Computed values

compound & system & theory & remark & result \\
\hline
bare TiN(100) & reaction Ru(tmm)(CO)3 → Ru(tmm)(CO)2* + CO* (Ru(tmm)(CO)3 = tricarbonyl(trimethylenemethane)ruthenium) at a full inhibitor layer of iodoethane (bound by EtI → C2H5* + I*; 1.7 per nm²), less one molecule per cell,, 1.78 nm² cell, gas at 10 Pa & transition-state theory on rev-vdW-DF2//r²SCAN+rVV10 & not checked against measurements; an unconfirmed saddle; its electronic state is in doubt; the product can fall back, so it assumes a further step that takes 1 s; with estimated vibrations & log10 of the net rate per site in s⁻¹ at 150 °C, ignoring competing reactions -0.4; log10 of the net rate per site in s⁻¹ at 250 °C, ignoring competing reactions -0.9; log10 of the net rate per site in s⁻¹ at 350 °C, ignoring competing reactions -2.5 \\
amorphous HfO2 with 6.7 OH per nm² & reaction C6H15OSi* + H2O → C6H16OSi + OH* at a full inhibitor layer of butyl(dimethylamino)dimethylsilane (bound by SiMe2(nBu)(NMe2) + H* → SiC6H15* + C2H7N; 2.5 per nm²), 1.19 nm² cell & ωB97M-V//r²SCAN+rVV10 & r2SCAN+rVV10 missed its lab check on layers' densities and losses; crowded by its periodic images; one patch of a glass that a learned potential made & reaction barrier from the adsorbed state 0.80 eV; apparent activation energy relative to the separated reactants -0.25 eV \\
amorphous Si3N4 with 4.3 NH2 and 4.3 NH per nm², carrying the product of CoCp(CO)2 → Co(C5H5)(CO)* + CO & reaction Co(C5H5)(CO)* + H2 → Co(C5H5)(CO)(H2) (which leaves the surface, with the co-reactant's H-H bond parted), 1.16 nm² of surface per supercell & r²SCAN+rVV10 & a structure isn't fully relaxed; its electronic state is in doubt; one patch of a glass that a learned potential made; the precursor's own reaction is doubtful; the slab has a lower form & q$_{B}$(reacting N, TS) from Bader charge analysis -1.92 e; q$_{B}$(reacting Co, TS) from Bader charge analysis 0.81 e \\
clean TiC (100) facet & (cyclopentadienyl)tris(dimethylamido)hafnium adsorbed, 1.21 nm² of surface per supercell & r²SCAN+rVV10 & - & shortest Hf–C distance between the molecule and the surface (Hf in the molecule, C in the surface) 2.48 Å; shortest N–Ti distance between the molecule and the surface (N in the molecule, Ti in the surface) 2.30 Å; largest Hf-N bond stretch on adsorption 12 %; sum of the Bader net atomic charges over the adsorbed molecule -0.15 e \\
clean Ru(0001) surface & reaction RuO4 → RuO3* + O* at a full inhibitor layer of 3-hexyne (bound by hexyne → C6H9* + ½ H2; 3.2 per nm²), 10 Pa gas pressure, 1.57 nm² cell & transition-state theory on r²SCAN+rVV10 & not checked against measurements; from a constrained structure, not a true saddle; the adsorbed precursor is ionized, so this holds only at about one per cell; the top may be a constrained point on the way into the layer; with estimated vibrations & Arrhenius activation energy at 250 °C, relative to the adsorbed state 0.02 eV; log10 of the frequency factor for reaction of the adsorbed molecule in s⁻¹ at 250 °C 11.2 \\
clean W(110) surface & (cyclopentadienyl)tris(dimethylamido)zirconium adsorbed on a full inhibitor layer of butanethiol (bound by BuSH → C4H9S* + ½ H2; 6.1 per nm²), 1.48 nm² of surface per supercell & r²SCAN+rVV10 & - & shortest H(molecule)–H(inhibitor) distance 2.26 Å; precursor Zr height above the top non-hydrogen atom of the undisturbed layer 4.5 Å; sum of the Bader net atomic charges over the adsorbed molecule 0.01 e \\
bare cubic TaN(100), distorted & reaction Hf(NO3)4 → HfN2O7* + NO2* + NO3* (in which further bonds part too), 1.54 nm² cell & r²SCAN+rVV10 & not checked against measurements; a structure isn't fully relaxed; its electronic state is in doubt; other bonds change too; the ideal slab's distortion is peculiar to this cell & reaction energy with the products still adsorbed, referenced to the separated reactants -14.25 eV \\
Ge(100)-(2×1):H with one H per dimer atom & reaction MoOCl4 → MoOCl3* + Cl*, 1.28 nm² of surface per supercell & HSE06-D3(BJ)//r²SCAN+rVV10 & r2SCAN+rVV10 missed its lab check on barriers; an electron probably moves on adsorption; its electronic state is in doubt; the saddle may be that of another motion & reaction barrier from the adsorbed state 0.72 eV \\
amorphous SiO$_{2}$ with 4.1×10¹⁴ OH/cm² & bis(N,N'-diisopropylacetamidinato)manganese adsorbed, 1.45 nm² of surface per supercell & r²SCAN+rVV10 & one patch of a glass that a learned potential made; the slab has a lower form & Δμ$_{z}$ of the cell on adsorption, with z along the outward normal and positive meaning positive end outward 0.78 e Å; vibrational zero-point term in the adsorption energy 0.02 eV; harmonic adsorption entropy at 250 °C and 1 bar -263 J/(mol K) \\
clean Cu(111) surface & reaction [C4H9S]* + Ru(dmpd)2 → dmpd* + [C4H9S]Ru(dmpd) (Ru(dmpd)2 = bis(2,4-dimethylpentadienyl)ruthenium) at a full inhibitor layer of butanethiol (bound by BuSH → C4H9S* + ½ H2; 6.1 per nm²), less one molecule per cell,, 10 Pa gas pressure, 1.48 nm² cell & transition-state theory on r²SCAN+rVV10 & not checked against measurements; an inhibitor lifts off the surface, over an unknown barrier; from a constrained structure, not a true saddle; the final products' energy is unknown; with estimated vibrations & log10 of the net rate per site in s⁻¹ at 150 °C, ignoring competing reactions -50.9; log10 of the net rate per site in s⁻¹ at 250 °C, ignoring competing reactions -41.3; log10 of the net rate per site in s⁻¹ at 350 °C, ignoring competing reactions -34.8 \\
amorphous WO$_{3}$ with 4.1 OH·nm⁻² representing the native oxide on tungsten, following the surface reaction O-H* + MoO$_{2}$Br$_{2}$ → O-MoO$_{2}$Br* + HBr & H2 adsorbed, 1.46 nm² of surface per supercell & ωB97M-V//r²SCAN+rVV10 & not checked against measurements; one patch of a glass that a learned potential made & energy of molecular adsorption, with negative values meaning bound -0.12 eV \\
native oxide of molybdenum, modeled as amorphous MoO$_{3}$ with 4.1 OH per nm² & reaction C2H5O* + H2O → EtOH + OH* at a full inhibitor layer of ethanol (bound by EtOH + OH* → C2H5O* + H2O; 3.4 per nm²), 10 Pa gas pressure, 1.46 nm² cell & transition-state theory on HSE06-D3(BJ)//r²SCAN+rVV10 & r2SCAN+rVV10 missed its lab check on layers' densities and losses; one patch of a glass that a learned potential made & Arrhenius activation energy at 250 °C, relative to the adsorbed state 0.23 eV; log10 of the surface reaction rate constant relative to the adsorbed state, k in s⁻¹, T = 250 °C 9.9; decadic logarithm of the reaction probability per incident molecule at 250 °C -6.8 \\
amorphous Ta$_{2}$O$_{5}$ with 4.7×10¹⁴ OH/cm² & reaction C2H5O* + H2 → EtOH + H* at a full inhibitor layer of ethanol (bound by EtOH + OH* → C2H5O* + H2O; 4.7 per nm²), 10 Pa gas pressure, 1.27 nm² cell & transition-state theory on ωB97M-V//r²SCAN+rVV10 & r2SCAN+rVV10 missed its lab check on layers' densities and losses; a higher saddle may lie on the way; an unconfirmed saddle; one patch of a glass that a learned potential made; the slab has a lower form; with estimated vibrations & Arrhenius activation energy at 250 °C, relative to the adsorbed state 1.39 eV; log10 of the surface reaction rate constant relative to the adsorbed state, k in s⁻¹, T = 250 °C -1.7; decadic logarithm of the reaction probability per incident molecule at 250 °C -17.3 \\
bare (001) surface of tetragonal β-Mo$_{2}$N-type W$_{2}$N & reaction HfCl4 → HfCl3* + Cl*, 10 Pa gas pressure, 1.46 nm² cell & transition-state theory on optB88-vdW//r²SCAN+rVV10 & r2SCAN+rVV10 missed its lab check on sticking probabilities; its electronic state is in doubt; the slab has a lower form & Arrhenius activation energy at 250 °C, relative to the adsorbed state 0.81 eV; log10 of the surface reaction rate constant relative to the adsorbed state, k in s⁻¹, T = 250 °C 5.4; base-10 logarithm of the per-site forward rate in s⁻¹ at 250 °C, assuming no reverse reaction 4.1 \\
native-oxide model for ruthenium consisting of a disordered RuO$_{2}$ layer on Ru(0001) with 3.8 OH per square nanometre & reaction [C5H7O2]* + MoCl5 → Cl* + [C5H7O2]MoCl4* at a full inhibitor layer of acetylacetone (enol) (bound by Hacac + OH* → C5H7O2* + H2O; 2.5 per nm²), 1.57 nm² of surface per supercell & rev-vdW-DF2//r²SCAN+rVV10 & not checked against measurements; its electronic state is in doubt; one patch of a glass that a learned potential made & reaction energy with the products still adsorbed, referenced to the separated reactants 0.50 eV \\
w-CoO(0001) with a bridging OH density of 5.7 × 10¹⁴ cm⁻² (Co native oxide model) & reaction C3H9OSi* + H* → C3H10OSi at a full inhibitor layer of (dimethylamino)trimethylsilane (bound by SiMe3(NMe2) + H* → SiC3H9* + C2H7N; 2.8 per nm²), 1.40 nm² of surface per supercell & transition-state theory on r²SCAN+rVV10 & this method missed its lab check on layers' densities and losses & E$_{A}$ (Arrhenius) for volatile product desorption at 250 °C 1.13 eV; log10 of the prefactor of desorption of the gaseous product in s⁻¹ at 250 °C 17.7; lg(k$_{des}$/s⁻¹) for gaseous product desorption, T = 250 °C 6.8 \\
amorphous Al$_{2}$O$_{3}$ with 7.2×10¹⁴ OH/cm² & reaction O-H* + Hf(OiPr)4 → O-Hf(OiPr)3* + iPrOH (Hf(OiPr)4 = tetraisopropoxohafnium), 2.22 nm² of surface per supercell & rev-vdW-DF2//r²SCAN+rVV10 & r2SCAN+rVV10 missed its lab check on barriers; a lower path may exist; one patch of a glass that a learned potential made; the slab has a lower form & apparent activation energy relative to the separated reactants -2.02 eV \\
Si$_{0.5}$Ge$_{0.5}$(100) with OH on each dimer's Si and H on its Ge, on alternate sides of the row & reaction Ge-H* + Hf(NMe2)4 → Ge-Hf(NMe2)3* + HNMe2 (Hf(NMe2)4 = tetrakis(dimethylamido)hafnium), 10 Pa gas pressure, 1.22 nm² cell & transition-state theory on optB88-vdW//r²SCAN+rVV10 & r2SCAN+rVV10 missed its lab check on sticking probabilities; one random arrangement of the alloy; with estimated vibrations & log10 of the net rate per site in s⁻¹ at 150 °C, ignoring competing reactions 0.4; log10 of the net rate per site in s⁻¹ at 250 °C, ignoring competing reactions -1.0; log10 of the net rate per site in s⁻¹ at 350 °C, ignoring competing reactions -1.8; log10 of the net rate per site in s⁻¹ at 450 °C, ignoring competing reactions -2.4 \\
Mo(110) surface covered by half a monolayer of oxygen on triply coordinated sites in a (2×1) pattern & MoO2Cl2 adsorbed on a full inhibitor layer of butanethiol (bound by BuSH → C4H9S* + ½ H2; 5.0 per nm²), 1.82 nm² of surface per supercell & r²SCAN+rVV10 & not checked against measurements & energy of molecular adsorption, with negative values meaning bound -0.73 eV \\